Simulation summary

- Mn on the Al site at the Σ11 (113)[1-10] symmetric tilt grain boundary in L1_2 Al3Sc, 1 solute atom per 1.11 nm²: RPBE (remark: not checked against measurements) E_seg at the most stable segregation site, relative to a substitutional site in bulk Al3Sc (negative if bound) 0.04 eV